| compound | symmetry | theory | remark | bulk over shear modulus | longitudinal sound speed [km/s] | transverse sound speed [km/s] | mean sound speed [km/s] | Debye temperature [K] | minimum lattice thermal conductivity [W/(m K)] |
|---|---|---|---|---|---|---|---|---|---|
| NbMn2B4 | Immm | DFT (r2SCAN) | metallic, and in good metals electrons carry most of the heat | 1.20 | 9.03 | 5.67 | 6.25 | 898 | 2.6 |
| monoclinic C₉H₆F₃NOS | No. 4 | r²SCAN+rVV10 | - | 2.20 | 3.28 | 1.75 | 1.95 | 262 | 0.77 |
| rhombohedral LaNiPdZn | No. 160 | DFT (r2SCAN) | metallic, and in good metals electrons carry most of the heat | 2.97 | 3.95 | 1.90 | 2.14 | 238 | 0.60 |
| tetragonal Ba₃Lu₂O₅Te | No. 123 | DFT (r2SCAN) | - | 1.80 | 4.28 | 2.42 | 2.69 | 293 | 0.68 |
| cubic KBaRhH₆ | No. 216 | DFT (r2SCAN) | - | 1.88 | 3.88 | 2.16 | 2.41 | 296 | 0.78 |
| tetragonal Ba₄In₂Te₂Se₅ | No. 127 | r²SCAN+rVV10 | - | 1.88 | 3.20 | 1.78 | 1.99 | 186 | 0.37 |
| orthorhombic Ni₃Pt | No. 63 | DFT (r2SCAN) | metallic, and in good metals electrons carry most of the heat | 3.05 | 4.88 | 2.33 | 2.62 | 341 | 1.0 |
| orthorhombic K₂BaPbBi₂ | No. 26 | r²SCAN+rVV10 | - | 2.43 | 2.40 | 1.24 | 1.39 | 121 | 0.23 |
| hexagonal ordered Ba₀.₁₂₅Sr₀.₁₂₅Ca₀.₇₅ | No. 187 | DFT (r2SCAN) | metallic, and in good metals electrons carry most of the heat | 2.31 | 3.38 | 1.77 | 1.98 | 163 | 0.29 |
| monoclinic CsUO₃Br | No. 11 | r²SCAN+rVV10 | - | 1.79 | 2.91 | 1.65 | 1.83 | 191 | 0.42 |
| tetragonal RhPdAl₂ | No. 123 | DFT (r2SCAN) | metallic, and in good metals electrons carry most of the heat | 2.63 | 5.99 | 3.01 | 3.37 | 419 | 1.2 |
| trigonal Ag₃In₂SbSe₆ | No. 164 | DFT (r2SCAN) | metallic, and in good metals electrons carry most of the heat | 2.97 | 3.62 | 1.74 | 1.96 | 206 | 0.49 |